First-principles data

* intermediate of the gas-phase protolysis Ru(CH2CHCH2)2(cod) + HCl → Ru(CH2CHCH2)(cod)Cl + CH3CHCH2, singlet, whose only reacting bonds are the old Ru-C and the new H-C; cod: 1,5-cyclooctadiene: PW6B95-D3(BJ)//ωB97X-D3(BJ) (remark: not checked against measurements) enthalpy relative to the separated reactants at 298 K 58.9 kJ/mol
* the reactant complex of the gas-phase protolysis HfI4 + HCOOH → Hf(HCOO)I3 + HI, singlet: ωB97M-V//ωB97X-D3(BJ) (remark: not checked against measurements) enthalpy relative to the separated reactants at 298 K -69.3 kJ/mol
* product complex of the gas-phase protolysis MoHCp(CO)3 + CH3OH → MoH(CH3O)(CO)3 + CpH, singlet: PBE0-D3(BJ)//ωB97X-D3(BJ) (remark: not checked against measurements) enthalpy relative to the separated reactants at 298 K 160.9 kJ/mol
* product complex for the gas-phase protonolysis reaction RuHF₄ + H₂ → RuH₂F₃ + HF, quartet: ωB97M-V//ωB97X-D3(BJ) (ωB97X-V for some structures) (remark: not checked against measurements) enthalpy relative to the separated reactants at 298 K 80.5 kJ/mol
* reactant complex for gas-phase abstraction from RhH(PF₃)₄ by OH to give Rh(PF₃)₄ and H₂O, doublet: r2SCAN-D4//ωB97X-D3(BJ) (remark: not checked against measurements) enthalpy relative to the separated reactants at 298 K -7.3 kJ/mol
* the reactant complex of the gas-phase protolysis NiClI + HI → NiI2 + HCl, triplet: PW6B95-D3(BJ)//ωB97X-D3(BJ) (remark: not checked against measurements) enthalpy relative to the separated reactants at 298 K -41.1 kJ/mol
* post-reaction complex for the gas-phase ligand metathesis AlH(CH₃)₂ + TiCl₄ → AlH(CH₃)Cl + Ti(CH₃)Cl₃, singlet: r2SCAN-D4//ωB97X-D3(BJ) (remark: not checked against measurements) enthalpy relative to the separated reactants at 298 K -75.8 kJ/mol
* product complex of the gas-phase protolysis Rh(EtCp)(CO)2 + HCl → RhCl(CO)2 + EtCpH, singlet; EtCpH: 1-ethylcyclopentadiene: r2SCAN-D4//ωB97X-D3(BJ) (remark: not checked against measurements) enthalpy relative to the separated reactants at 298 K -28.5 kJ/mol
* the product complex of the gas-phase ligand exchange BHBr2 + BH3 → BH2Br + BH2Br, singlet: PBE0-D3(BJ)//ωB97X-D3(BJ) (remark: not checked against measurements) enthalpy relative to the separated reactants at 298 K -124.8 kJ/mol
* pre-reaction complex of the gas-phase protolysis NbI₅ + HN(CH₃)₂ → Nb(N(CH₃)₂)I4 + HI, singlet: PW6B95-D3(BJ)//ωB97X-D3(BJ) (remark: not checked against measurements) enthalpy relative to the separated reactants at 298 K -103.6 kJ/mol
* reactant adduct in the vapor-phase protolysis step AlH(CH₃)(OH) + H₂O → AlH(OH)₂ + CH₄, singlet: PBE0-D3(BJ)//ωB97X-D3(BJ) (remark: not checked against measurements) enthalpy relative to the separated reactants at 298 K -74.3 kJ/mol
* reactant adduct in the vapor-phase protolysis step NiCl₂ + PH₃ → Ni(PH₂)Cl + HCl, triplet: PW6B95-D3(BJ)//ωB97X-D3(BJ) (remark: not checked against measurements) enthalpy relative to the separated reactants at 298 K -79.9 kJ/mol